Simulation summary

Formula  Symmetry  System  Theory  Remark  Energy of substitution [eV]
Ga1 S3 Te4 Y8  No. 166  Se substitutional on Te (SeTe) (site 1 of 2), 1 in 8  vdW-DF2  doubtful: it includes the strain energy of another functional's geometry  -0.82
Al1 In4 P4 Sb1  No. 119  Ge substitutional on P (GeP) (next to 4 In), 1 in 12  PET-OMat-S (machine-learned potential)  -  0.98
inverse Heusler Fe2CoGe  -  Sc substitutional on Fe (ScFe) (next to 4 Fe and 4 Ge), 1 in 16  r2SCAN  -  0.00
wolframite-type scandium tantalate  -  Pt substitutional on Sc (PtSc), 1 in 4  LDA  doubtful: it includes the strain energy of another functional's geometry  9.67
Ag2HgSiSSe3  Cm  As substituting for S, 1 in 4  HSE06  -  1.64
Ni2 O1 Ti4  No. 227  Cu substitutional on Ni (CuNi), 1 in 8  r2SCAN  -  0.57
hexagonal YGaO3  P63cm  C substituting for Ga, 1 in 6  r2SCAN  doubtful  5.68
Nb5Se4  I4/m  Pb substituting for Nb (7-fold site), 1 in 15  r²SCAN+SOC  doubtful: it includes the strain energy of another functional's geometry  3.33
Cu2ZnGeTe4  I-42m  Pb substituting for Cu, 1 in 8  LDA  doubtful: it includes the strain energy of another functional's geometry  1.36
Al8PAs6Sb  Pmm2  Sn substituting for P, 1 in 4  r2SCAN  -  2.70
B11 TiAu  -  Cu substitutional on Ti (CuTi), 1 in 16  r2SCAN  -  1.72
Ca3 O1 Si1  No. 221  As substitutional on Si (AsSi), 1 in 7  BEEF-vdW  doubtful: it includes the strain energy of another functional's geometry  -1.01
Al2 In3 P5  No. 12  Si substitutional on Al (SiAl), 1 in 6  PET-OMAD-S (machine-learned potential)  -  0.49
Sc10Sn3Sb3  P31m  Al substituting for Sb, 1 in 9  rev-vdW-DF2  doubtful: it includes the strain energy of another functional's geometry  1.19
pyrochlore Lu2Ru2O7  -  Pb substitutional on Ru (PbRu), 1 in 8  r2SCAN  -  0.98
Cd2SeTe  P3m1  I substituting for Te, 1 in 9  r²SCAN+rVV10  doubtful  0.45
WC-type tungsten mononitride  -  Ni substitutional on W (NiW), 1 in 18  HSE06  -  -1.80
A15 Ta3Au  -  Mn substitutional on Au (MnAu), 1 in 8  PBEsol  -  -0.40
Tl1 Y3  No. 166  Hg substitutional on Tl (HgTl), under +0.75% of biaxial strain in the (111) plane, 1 in 9  PBEsol  -  0.08
Au7 Rh1  No. 225  Ag substitutional on Au (AgAu) (next to 12 Au), 1 in 28  r²SCAN+D3(BJ)-ATM+SOC  -  -0.31
stannite-type copper zinc tin sulfide  -  Be substitutional on Sn (BeSn), 1 in 4  r2SCAN  -  -0.50
Sn2Mo2S5Se3  Cm  P substituting for S (next to 3 Sn), 1 in 15  r²SCAN+rVV10  -  1.55
LaZnSi  P63/mmc  In substituting for Zn, 1 in 12  PBEsol  -  0.22
As3 Ga1 In2  No. 6  S substitutional on As (SAs) (site 3 of 6), 1 in 12  PBEsol  doubtful  -0.25